When NbSbO4 (Cc) is calculated with r2SCAN with independent particles and HSE06's gap, the linear absorption coefficient at a wavelength of 350 nm is 0.00 per μm.